Calculated properties

hexagonal chromium heminitride, As atom occupying a N lattice site (As_N) (site 1 of 2), As doping level: 11.1%; rev-vdW-DF2; density of states within about 0.4 eV of the Fermi level 0.944 states/eV per atom
cubic MgY₃N (space group Pm3̄m), neutral Y vacancy (V_Y), 40-site supercell; AM05; density of states within about 0.4 eV of the Fermi level 0.890 states/eV per atom
tetragonal V₇Pd (space group I4/mmm); DFT-PBEsol; density of states within about 0.4 eV of the Fermi level 1.030 states/eV per atom
trigonal Y₉In₃N₂ (space group P3̄m1), Fe atom occupying an In lattice site (Fe_In) (site 2 of 2), 1-in-6 replacement; DFT-HSE06; density of states within about 0.4 eV of the Fermi level 0.517 states/eV per atom; spin polarisation near the Fermi level -16.76 %; net spin moment of the cell 0.520 μB; largest spin moment on one atom 3.404 μB
monoclinic Co₂Hf₃Si₄ (space group C2/m), neutral Hf vacancy (V_Hf) (13-fold site), 27-site supercell; OFR2; density of states within about 0.4 eV of the Fermi level 0.537 states/eV per atom
tetragonal Zr₄CuAs (space group P4/mcc); r2SCAN+SOC; density of states within about 0.4 eV of the Fermi level 0.835 states/eV per atom
orthorhombic Mg₃La₂YAg₃ (space group Amm2); BEEF-vdW; density of states within about 0.4 eV of the Fermi level 0.991 states/eV per atom
monoclinic ordered SnS₁.₂₅Te₀.₇₅ (space group Pm); rVV10; density of states within about 0.4 eV of the Fermi level 0.285 states/eV per atom
Sc4Cu2GaAl (space group R-3m); DFT-HSE06; density of states within about 0.4 eV of the Fermi level 0.458 states/eV per atom
hexagonal V₄InC₂Sb (space group P6̄m2), Ta atom occupying a vanadium lattice site (Ta_V) (site 2 of 2), 1-in-16 replacement; DFT-PBEsol; density of states within about 0.4 eV of the Fermi level 0.763 states/eV per atom
hexagonal ordered Hf₂Se₀.₅S₀.₅ (space group P6̄m2), N atom occupying a S lattice site (N_S), 1-in-4 replacement; DFT-PBEsol; density of states within about 0.4 eV of the Fermi level 0.400 states/eV per atom
tetragonal W₄Ag (space group I4/m), Cd atom occupying an Ag lattice site (Cd_Ag), 1-in-5 replacement; BEEF-vdW; density of states within about 0.4 eV of the Fermi level 0.807 states/eV per atom
trigonal HfMn₈Al₃ (space group P3m1), In atom occupying an Al lattice site (In_Al) (next to 3 Al, 1 Hf and 12 Mn), 1-in-9 replacement; DFT-r2SCAN (remark: doubtful: the cells may be in different spin or electronic states, so their differences needn't come from the stated change); density of states within about 0.4 eV of the Fermi level 0.648 states/eV per atom; spin polarisation near the Fermi level -27.21 %; net spin moment of the cell 84.27 μB; largest spin moment on one atom 3.860 μB
rhombohedral Ti₂GeN (space group R3̄m), neutral Ge vacancy (V_Ge), 28-site supercell; DFT-PBEsol; density of states within about 0.4 eV of the Fermi level 0.624 states/eV per atom
monoclinic TaMo₃Se₇Te (space group Cm), neutral Mo vacancy (V_Mo) (next to 6 Se), 24-site supercell; DFT-r2SCAN; density of states within about 0.4 eV of the Fermi level 0.296 states/eV per atom
orthorhombic Ag₁₁CuSn₃Sb (space group Pmm2), neutral antisite Sb on the Ag sublattice (Sb_Ag) (site 5 of 6), 32-site supercell; vdW-DF2; density of states within about 0.4 eV of the Fermi level 0.283 states/eV per atom
monoclinic TaNbWCo₉ (space group C2), vanadium atom occupying a Nb lattice site, 1-in-4 replacement; DFT-PBEsol (remark: doubtful: it relaxed to a cell whose proportions differ from the given one's by over 8%); density of states within about 0.4 eV of the Fermi level 0.933 states/eV per atom
tetragonal ordered TiRhNiGa₀.₅Al₀.₅ (space group P4̄m2), neutral Ga vacancy (V_Ga), 32-site supercell; DFT-r2SCAN; density of states within about 0.4 eV of the Fermi level 0.769 states/eV per atom
cubic VPd₃ (space group Pm3̄m), La atom occupying a vanadium lattice site (La_V), 1-in-8 replacement; PBEsol+SOC; density of states within about 0.4 eV of the Fermi level 0.950 states/eV per atom; largest spin moment on one atom 1.462 μB; largest orbital moment on one atom, in size 0.020 μB
orthorhombic Ta₂WSn (space group Ama2); WC; density of states within about 0.4 eV of the Fermi level 0.526 states/eV per atom; energy of mixing from W3Sn and Ta3Sn in the Pm-3n structure -77.88 meV/atom
trigonal Pt₃Pd₃Ge₂Si (space group P3); optB88-vdW; density of states within about 0.4 eV of the Fermi level 0.208 states/eV per atom
hexagonal Zr₂InN (space group P6₃/mmc), As atom occupying a N lattice site (As_N), 1-in-8 replacement; r2SCAN+SOC; density of states within about 0.4 eV of the Fermi level 0.397 states/eV per atom
cubic perovskite strontium ferrate(IV); DFT-PBEsol; density of states within about 0.4 eV of the Fermi level 0.245 states/eV per atom; spin polarisation near the Fermi level -32.65 %; largest spin moment on one atom 2.656 μB; vs experiment: ordered moment = 2.7 μB (perovskite, for Fe, 77 K, helical spin structure)
trigonal Sc₃AgAl₃Ge₂ (space group P31m); r2SCAN+SOC; density of states within about 0.4 eV of the Fermi level 0.455 states/eV per atom